Formula  Space group  System  Functional  DOS near EF (about ±0.4 eV) [states/eV per atom]
intermetallic LaNi2Zn  P63/mmc, #194  +3% biaxial strain parallel to (10-10)  GGA-PBEsol  0.694
ScNb2VB4 (scandium niobium vanadium boride)  P1, #1  -  vdW-DF-cx  0.456